We ran PET-OMat-S (machine-learned potential) on AuSn₂ (#166) (+0.75% shear, axes [11-20] and [0001]) and found that its ΔE vs. the undeformed cell is 0.018 meV atom⁻¹ and its shear stress component is 0.022 GPa. We ran r²SCAN on Cd₄ZnSTe₄ (#160) and found that its average electron effective mass is 0.11 m_e.